Calculated properties

N at a Σ = 19 (116)[1-10] symmetric tilt GB in body-centred cubic W (most stable site, solute coverage of 1 atom per 0.62 nm²) was studied in r2SCAN meta-GGA, where its nearest W neighbour distance from the N solute equals 2.05 Å, its Bader charge of the N solute equals -1.53 e and its Voronoi volume of the N solute equals 11.9 Å³.
Within HSE06 on r²SCAN+rVV10 geometries, Na/Al co-doped zinc-blende ZnO (8.33% Na and 8.33% Al, as fractions of cation sites) (σ = 0, single SQS configuration, Zn40Na4Al4O48) (remark: not checked against measurements) is found to have a relative energy with respect to the wurtzite phase of 4.5 meV per formula unit.
Within RPBE-D3//r²SCAN+rVV10, NH2 on mixed Cl/NH-terminated β-Si3N4(0001), 6.0 Cl and 6.0 NH per nm² (coverage 0.67 per nm², reacted: its N on 1 Si, Cl came loose from the slab, and in the surface 1 Si-Cl bond opened) (remark: not checked against measurements; other products may be lower) is found to have an adsorption energy of the reacted state relative to the gas-phase molecule (negative if exothermic) of -0.86 eV.
Within rev-vdW-DF2//r²SCAN+rVV10, the reaction Ni* + 2 Cl* + 2 HNMe2(g) → Ni(NMe2)2(g) + 2 HCl(g) at the added Ni atom (originally bonded to 4 Cl) on NiCl2(10-14) with one added NiCl2 unit (in-plane supercell area: 1.44 nm2) (remark: r2SCAN+rVV10 missed its lab check on which materials etch; its electronic state is in doubt) is found to have an overall ΔE per removed atom of 2.07 eV.
Within RPBE//rev-vdW-DF2, the reaction Ti(N(CH3)2)2Cl2* → Ti(N(CH3)2)Cl2* + N(CH3)2* on Si-terminated C54-TiSi2(111) precovered with 8.8 Cl per nm² (periodic surface cell of 1.36 square nanometres) (remark: the surface itself rearranges; counts from the reactant's rearranged layer; the top may be too high, as its layer is in a higher form than the reactant's; the search may have missed a lower arrangement of the layer; may include a further rebuilding of the surface; DFT didn't follow the whole path; it binds differently on the clean surface) is found to have a ΔΔE_TS (covered − clean, each vs. gas phase) of 6.48 eV.
A Ni-for-Al substitution (Ni_Al) in α-Al2O3 (charge 0, spin 1/2, about C1 symmetry, nucleus: Ni with 6 O at 1.87 to 2.01 Å, part of the defect and with the most spin) was studied in DD-PBE0 on HSE06 geometries (remark: transition-metal guests' couplings missed their lab check; much of the isotropic part may be the PAW potential's error; the orbital term is left out, and may be large), where its isotropic component of the nickel-61 hyperfine tensor equals 79.2 MHz.
gaseous TeO2Cl2 (name: dichlorodioxotellurium) was studied in G0W0@ωB97X-D3(BJ)//ωB97X-D3(BJ) (remark: not checked against measurements), where its vertical ionization energy from occupied level 8 (counted from the HOMO, degenerate levels as one) equals 16.3 eV, its vertical ionization energy from occupied level 9 (counted from the HOMO, degenerate levels as one) equals 20.3 eV, its vertical ionization energy from occupied level 10 (counted from the HOMO, degenerate levels as one) equals 26.7 eV, its vertical ionization energy from occupied level 11 (counted from the HOMO, degenerate levels as one) equals 27.2 eV, its vertical ionization energy from occupied level 12 (counted from the HOMO, degenerate levels as one) equals 29.5 eV and its vertical ionization energy from occupied level 13 (counted from the HOMO, degenerate levels as one) equals 31.2 eV.
The removal of one surface atom as AlF3(g) on AlN(10-10) with one NH2 on each top Al and one H on each top N, after adsorption of 6.5 HF per nm² (in-plane supercell area: 0.93 nm2) was studied in HSE06//r²SCAN+rVV10 (remark: not checked against measurements; an upper bound), where its ΔE_rem (minimum over sites found, any ligands supplied by the surface) equals 3.76 eV.
aqueous [La(NH2OH)(OH)(H2O)6]²⁺ (square antiprismatic, singlet, ligand bound by 1 amine N, protonated at O on N; ligand, in any protonation state: hydroxylamine) was studied in B3LYP-D4/C-PCM with 12 explicit outer waters, where its mean length of the La–N bonds to the ligand's amine donors equals 2.800 Å, its average La–O(hydroxide) bond length equals 2.486 Å, its d_avg(La–OH₂) equals 2.650 Å, its hydrogen-bond number NHB (donor: solute, acceptor: outer waters) equals 11 and its total number of HBs accepted from the outer solvating waters equals 7.
near-interface V_N, SiO2 on the polar faces of GaN (in GaN, 3.2 Å from interface 2 (GaN (000-1), N face, against SiO2), 4 Ga neighbours) was studied in HSE06 hybrid DFT (remark: one site in one model; this method missed its lab check), where its one third of the trace of the 69Ga hyperfine tensor A, atom with the most spin, charge state +2 equals 227.6 MHz.
gaseous IrMeF (name: fluoro(methyl)iridium) was studied in G0W0@ωB97X-D3(BJ)//ωB97X-D3(BJ) (remark: not checked against measurements; a ground state's spin is unsure), where its vertical ionization energy from occupied level 1 (counted from the HOMO, degenerate levels as one) equals 9.1 eV, its vertical ionization energy from occupied level 2 (counted from the HOMO, degenerate levels as one) equals 9.1 eV, its vertical ionization energy from occupied level 3 (counted from the HOMO, degenerate levels as one) equals 9.4 eV, its vertical ionization energy from occupied level 4 (counted from the HOMO, degenerate levels as one) equals 9.5 eV, its vertical ionization energy from occupied level 5 (counted from the HOMO, degenerate levels as one) equals 9.6 eV and its vertical ionization energy from occupied level 6 (counted from the HOMO, degenerate levels as one) equals 9.9 eV.
the second intermediate in the aqueous cleavage of the Si-N bond of Si(OH)F2-NHSiH3 (a cluster model of silicon nitride) by H3PO4 with H3O⁺ (3 further explicit waters, etchant at 1 mol/L, its parts already together, associative path; at this point: adduct) was studied in ωB97M-V/SMD//B3LYP-D4, where its Wiberg bond index of the Si–N bond to the leaving group equals 0.45, its q_IAO(central Si) equals 1.96 e and its IAO partial charge of the leaving nitrogen atom equals -0.95 e.
An Al–N defect pair (Al_Zr–N_O) in HfO4Zr (Pc) (polar orthorhombic phase, Hf and Zr in alternate (001) planes, charge +1, spin 1/2, on the O site with 1 Hf and 2 Zr at a mean 2.11 Å, about C1 symmetry, nucleus: Hf with 7 O at 2.05 to 2.27 Å, 3.06 Å from the atom with the most spin) was studied in HSE06 hybrid DFT (remark: the isotropic part lacks core polarization), where its smallest-magnitude principal value of the ¹⁷⁷Hf hyperfine tensor equals 25.4 MHz, its hafnium-177 hyperfine interaction tensor eigenvalue with the middle absolute value equals 25.6 MHz and its largest-magnitude principal value of the ¹⁷⁷Hf hyperfine tensor equals 32.3 MHz.
Within TASK, an O vacancy near the interface of amorphous La2O3 on amorphous HfO2 (1.2 Å into the amorphous HfO2 from interface 2, at a site bonded to 3 Hf + 1 La) (remark: one site in one model; a metastable level in HSE06; the same calculation in HSE06 missed its lab check) is found to have an ε(+1/0) − E_VBM, a-La2O3 of 3.52 eV.
the reaction CH3NC(CH3)NCH2* + O* → CH3NC(CH3)NCH* + OH* on Cu(111) was studied in r²SCAN+rVV10//rev-vdW-DF2 (remark: not checked against measurements), where its ΔE of reaction with adsorbates at infinite separation equals -0.06 eV.
Within r²SCAN on PBEsol geometries, randomly placed Al vacancies in Al3Ni (Pnma) (6.2 per 100 lattice sites, or 8% of the Al sites) (remark: the lattice partly rebuilt itself on relaxing; a cell changed shape, which a film might not allow; not fully relaxed) is found to have an approximate Al share of the projected DOS at the Fermi level of 31 % and an approximate Ni share of the projected DOS at the Fermi level of 69 %.
the W(CH3)6 + Si2H6 → WH(CH3)5 + CH3SiH2SiH3 ligand-exchange transition state in the gas phase (on the singlet potential energy surface) was studied in ωB97X-D3(BJ), where its W-C distance (breaking bond) equals 2.57 Å, its bond order (Mayer) of the W–C bond undergoing cleavage equals 0.36, its Si-H distance (breaking bond) equals 1.79 Å, its bond order (Mayer) of the Si–H bond undergoing cleavage equals 0.24, its incipient W–H bond distance equals 1.71 Å and its MBO of the forming W–H bond equals 0.64.
O on Te's site beside O on Te's site in the same plane in free-standing monolayer 2H-MoTe2 was studied in r²SCAN+rVV10 (remark: not checked against measurements), where its E_form (neutral, O2(g) and Te(s) reservoirs) equals -3.55 eV.
Within r²SCAN ΔSCF on r²SCAN+rVV10 geometries, a C atom (bonded to 3 H and Si; one of 3 alike) of intact adsorbed SiMe3F on bare Mo(110) (coverage 0.89 per nm²) (remark: not checked against measurements; at best metastable, as a reacted form is lower; the hole is probably overscreened in this small cell) is found to have a core-level C 1s binding-energy shift (relative to C bonded to 3 H and Si in gaseous SiMe3F, after adding the adsorbate-free surface's work function) of -0.98 eV and a final-state (screening) part of the C 1s shift (relative to C bonded to 3 H and Si in gaseous SiMe3F, after adding the adsorbate-free surface's work function) of -2.02 eV.
Within r²SCAN+rVV10, zinc and tungsten co-doped AlN, rocksalt phase, at 12.5% and 4.17% of the cation sites, respectively (σ = 0, single SQS configuration, Al40Zn6W2N48) is found to have an effective coordination number (ECN) of N of 5.8 and an average first-shell bond length of N of 2.037 Å.
the gas-phase dissociative ionization e⁻ + Pt(CO)3(NMe3) → Pt(CO)3⁺ + NMe3 + 2 e⁻ was studied in r²SCAN-D4//ωB97X-D3(BJ) (remark: not checked against measurements), where its thermodynamic threshold energy at 0 K equals 9.23 eV.
the dissociation of [Ce(C2H3O2)2(H2O)6]⁺ into [Ce(C2H3O2)2(OH)(H2O)3], 2 H2O and H⁺ in aqueous solution (ligand, in any protonation state: acetate) was studied in r²SCAN-D4/SMD//B3LYP-D4 with no outer waters and a literature proton hydration energy (remark: the same calculation in ωB97M-V/SMD missed its lab check; the method's mean absolute error on like measurements is 4.0 log units; Ce's f orbital was held fixed, which can move it by several kJ/mol), where its pK_a at 25 °C equals 10.3.
Hf(NH3)I2* → Hf(NH3)I* + I* on Hf/N-terminated HfN(100) was studied in r²SCAN+rVV10//rev-vdW-DF2 (remark: this method puts whole depositions too far uphill), where its ΔE of reaction with adsorbates at infinite separation equals 0.31 eV.
Within HSE06 on r²SCAN geometries, an O atom (of a hydroxyl; neighbours In at 2.18 Å (which has 4 O), In at 2.24 Å (6 O), Ga at 2.24 Å (5 O); H at 0.976 Å; 0.98 Å from the defect) at interstitial H (charge -1; as a hydroxyl; nearest metals In at 2.4 Å, Ga at 2.6 Å, In at 2.8 Å, Ga at 3.1 Å and Ga at 3.3 Å) in amorphous In-Ga oxide (In:Ga = 1:1) (remark: such values missed their lab check; a learned potential made the glass; metals trap two of the electrons, and in HSE06 such forms are almost never as stable as charge +1) is found to have a ¹⁷O NMR quadrupolar coupling parameter C_Q of -5.59 MHz and an asymmetry parameter η of the electric field gradient tensor of 0.56.
Within r2SCAN meta-GGA, an ordered alloy with W substituting for 1 of 8 Ti atoms in NTi (Fm-3m) (neutral Ti7WN8 cell of symmetry Fm-3m, in tension along [100], other stresses relaxed) is found to have a shortest interatomic distance d(Ti–N) at the highest stress for pairs that were neighbours before straining of 2.05 Å, a length of the longest original Ti–N bond at the stress maximum of 2.45 Å, a shortest interatomic distance d(W–N) at the highest stress for pairs that were neighbours before straining of 2.11 Å and a length of the longest original W–N bond at the stress maximum of 2.37 Å.
Within HSE06 hybrid DFT, B on Ga's site next to a vacancy of As in zinc-blende GaAs (F-43m) (net spin 0 μB at charge +1 and 1 μB at charge 0, in a metastable form at charge 0) (remark: such values missed their lab check) is found to have a structural relaxation energy of the q = +1 state from the atomic positions of the q = 0 state of 0.19 eV, a SHR in charge state +1, from the geometry of charge state 0 of 7.6, an effective phonon energy ħΩ in charge state +1, along the +1/0 configuration coordinate of 24 meV, a structural relaxation energy of the q = 0 state from the atomic positions of the q = +1 state of 0.14 eV, a SHR in charge state 0, from the geometry of charge state +1 of 6.2 and an effective phonon energy ħΩ in charge state 0, along the +1/0 configuration coordinate of 22 meV.
a-In-Si-O (In:Si = 14:1) containing an H_i defect was studied in r2SCAN meta-GGA (remark: a learned potential made the glass; not checked against measurements; leaves out levels buried in the valence band; some of its traps are shallow in r2SCAN, and may ionise in a larger cell), where its σ across sites of the filled Kohn–Sham defect level (charge -1), hydroxyl with a trapped electron pair equals 0.28 eV.
Within DD-r²SCAN, a Mg–vacancy defect pair (Mg_Ga–v_Ga) in wurtzite GaN (overall spin moment 2 μB when the defect charge is 0, 3 μB when it is -1, metastable arrangement when it is 0) (remark: may be a broken-symmetry spin state; the spin is unsure; the carrier changes its orbital on the way; from an extrapolated curve; such barriers missed their lab check, and real ones can be far lower) is found to have a classical hole capture barrier at charge -1 from the configuration coordinate diagram of 0.30 eV.
F solute atom in the [001]-tilt Σ5 (310) symmetric grain boundary of bcc Ta (solute coverage of one atom per 1.04 nm²) was studied in GGA-PBEsol (remark: the same calculation in r2SCAN missed its lab check), where its min E_seg vs. interstitial solute in bulk Ta (E_seg < 0: segregation favored) equals -1.17 eV.
Within r2SCAN meta-GGA, a Ge dangling bond (backed by two Si and one Ge) with added F near the interface of SiO2 on relaxed Si0.5Ge0.5(001) (0.6 Å into the Si0.5Ge0.5 from interface 2) (remark: one site in one model; shallow levels aren't counted; a lower structure may be missing) is found to have a lowest-energy charge state over the entire Si0.5Ge0.5 bandgap of 0.00 e.
A C atom (bonded to 3 H and Si; one of 3 alike) of intact adsorbed SiMe3Cl on hydroxylated m-HfO2(-111) with 2.3 terminal OH, 2.3 bridging OH and 2.3 H2O per nm² (adsorption density 0.76 nm⁻²) was studied in HSE06 ΔSCF on r²SCAN+rVV10 geometries (remark: not checked against measurements), where its C 1s binding energy shift relative to C bonded to 3 H and one Si in gas-phase SiMe3Cl equals -0.39 eV.
SiH2Cl2(ads) → SiHCl2(ads) + H(ads) on Si-terminated PtSi(011), axes b < a < c, at an Pt precoverage of 17.7 nm⁻² (periodic surface cell of 1.58 square nanometres) was studied in RPBE//rev-vdW-DF2 (remark: an adsorbed state may be short-lived; it may split as it lands; the reactant is unbound in this method, so this means little), where its forward activation barrier from the adsorbed reactant equals 0.04 eV.